| Compound | Symmetry | System | Method | Remark | Result |
|---|---|---|---|---|---|
| In2Sn(0 1 0) surface | C2/m, monoclinic | 5.0 Å slab | DFT (PBEsol) | - | WF 4.2 eV |
| Ta2NbCN2 | P1 | neutral Ta vacancy (3-fold site), 36-atom cell | DFT (PBE) | - | mean density of states in a window of roughly ±0.4 eV centred on E_F 0.289 states/eV per atom |
| MoP4 | C2/c | (001) surface, 10.8 Å film | DFT (PBE) | - | mean density of states in a window of roughly ±0.2 eV centred on E_F 0.300 states/eV per atom |
| ReGe2(1 0 0) surface | C2/m, monoclinic | 16.0 Å slab | DFT-LDA | doubtful: it includes the strain energy of another functional's geometry | surface energy per unit area 1.9 J/m^2 |
| Na2TaNbO6 | R3, rhombohedral | Hf on the Ta site (HfTa), site fraction 1/4 | DFT (PBE) | - | total spin magnetic moment of the cell 1 μB; largest local magnetic moment (spin contribution) 0.102 μB |
| HfZrO4 | P-4m2 | Bi substituting for Zr, 1 in 4 | RPBE | - | total spin magnetic moment of the cell 1 μB; largest local magnetic moment (spin contribution) 0.152 μB |
| SnGe7Si2 | Cm, monoclinic | neutral Ge antisite on the Sn site (GeSn), simulation box of 40 atoms | r2SCAN meta-GGA | - | mean density of states in a window of roughly ±0.4 eV centred on E_F 0.031 states/eV per atom |
| LaAu(0 1 0) surface | Cmcm, orthorhombic | 5.7 Å slab | r2SCAN meta-GGA | - | WF 2.6 eV |
| hexagonal NbSi2(0001) surface | - | 8.8 Å slab | DFT (PBE) | doubtful: it includes the strain energy of another functional's geometry | surface energy per unit area 2.2 J/m^2 |
| In2Ga2PSb3 | R3m, rhombohedral | - | vdW-DF-cx | - | mean density of states in a window of roughly ±0.4 eV centred on E_F 0.041 states/eV per atom |
| Re2Al | I4/mmm, tetragonal | neutral missing Al atom (VAl), simulation box of 27 atoms | DFT (PBE) | - | mean density of states in a window of roughly ±0.4 eV centred on E_F 0.469 states/eV per atom |
| cubic spinel ZnIn2O4 | - | - | DFT-LDA | doubtful | m_h* (harmonic average over directions) 1.676 m0 |
| CsRbO6Cl2 | R3m | Br substituting for Cl (site 2 of 2), 1 in 6 | HSE06@PBE | - | calculated widest DOS gap near the Fermi level E_F 6.233 eV; calculated HOMO-LUMO gap 6.233 eV |
| CoCu3 | R-3m | - | MEAM (force field) | - | polycrystalline shear modulus in the Voigt-Reuss-Hill approximation 57.57 GPa; aggregate Young's modulus Y (VRH) 154.8 GPa; C11 263.3 GPa; C12 124.3 GPa; C13 112.6 GPa; C33 264.1 GPa |
| LaAu2Si2 | I4/mmm | neutral Si-on-Au antisite, 25-atom cell | revPBE | - | mean density of states in a window of roughly ±0.4 eV centred on E_F 0.280 states/eV per atom |
| Co3Cu(1 0 0) surface | I4/mmm, tetragonal | 7.0 Å slab | DFT (PBEsol) | - | calculated E_gap 0.0 eV |
| KYF4(11-20) surface | R-3m, rhombohedral | 4.0 Å slab | DFT (PBE) | - | E_vac − E_CBM 1.3 eV |
| Lu2Si3N4O3(1 0 0) surface | P-42_1m, tetragonal | 3.8 Å slab | DFT (PBEsol) | - | E_vac − E_CBM 2.9 eV |
| CuZnO2 | - | (110) thin film, ~8 Å thick ({110} of the parent tetragonal lattice), outermost Cu replaced by Mg | HSE03 | - | calculated E_gap 2.8 eV |
| defect chalcopyrite HgGa2Se4 | - | Sb on the Se site (SbSe), site fraction 1/20 | DFT-LDA | - | total spin magnetic moment of the cell 1 μB; largest local magnetic moment (spin contribution) 0.231 μB |
| NbRu3Al2 | Cmmm, orthorhombic | neutral Ru antisite on the Nb site (RuNb), simulation box of 24 atoms | DFT (PBEsol) | - | mean density of states in a window of roughly ±0.4 eV centred on E_F 0.582 states/eV per atom |
| RbFe2Bi2 | I4/mmm | - | DFT (PBEsol) | - | formation energy per atom 0.1 eV per atom |
| RuPdSi4 | R-3m, rhombohedral | neutral missing Ru atom (VRu), pure-element reservoirs, 24-atom supercell | r2SCAN meta-GGA | - | formation energy E_f 1.8 eV |
| Zr4CN3 | Pmmm, orthorhombic | neutral missing C atom (VC), simulation box of 32 atoms | r2SCAN meta-GGA | - | mean density of states in a window of roughly ±0.4 eV centred on E_F 0.324 states/eV per atom |